Computed values

trigonal Te4As3PI4 (space group P3m1) by PET-OMat-S+D3(BJ) (machine-learned potential) → volume 31 Å³/atom